We ran DFT (r2SCAN) on hexagonal Hf3AuC2 (P6_3/mmc, #194) and found that its wavelength (dip in reflectance) is 440 nm and its reflectance (dip in reflectance) is 37 %.